Simulation summary

LAK run on Si5C4Ge (#160) (remark: doubtful) finished: density of states within about 0.2 eV of the Fermi level = 0.069 states/eV per atom
rev-vdW-DF2 run on WTiS3Se (#156), at 1.5 GPa finished: density of states within about 0.2 eV of the Fermi level = 0.282 states/eV per atom
GW (G0W0@PBE) run on GeSi3O8 (#5), under biaxial strain of +2.4% in the (001) plane finished: theoretical smallest direct gap = 8.138 eV
PBEsol run on w-BN (#186), uniaxial [0001] strain of +0.5% finished: lattice constant a = 2.542 Å, lattice constant c = 4.226 Å, density = 3.486 g/cm³, mean distance to the nearest neighbour = 1.560 Å, shortest distance from N to its first shell of neighbours = 1.560 Å, longest distance from N to its first shell of neighbours = 1.582 Å [experiment: unstrained BN (w-BN, wurtzite-like, P63mc): density 3.49 g/cm³; unstrained BN (wurtzite, P63mc): a = 2.55 Å (300 K)]
PBE0@PBE run on SiC3 (#160), under biaxial strain of -0.75% in the (0001) plane finished: theoretical smallest direct gap = 4.768 eV
PBEsol run on LuAlO3 (#161) finished: lowest optical phonon at the zone centre (negative if imaginary) = 104.3 cm⁻¹, mean electronic relative permittivity = 4.183, long-wavelength refractive index (mean over directions) = 2.045, birefringence (extraordinary less ordinary index) = -0.041 [experiment: LuAlO3 (Pnma): refractive index 1.94 (298 K, Ce-activated)]
PBE run on Y3Sc2AlN6 (#156), ordering with P3m1 symmetry, 21% of pairs unlike finished: volume = 13 Å³/atom
PBE run on AlInGa2O6 (#8) finished: electron effective mass = 0.24 m_e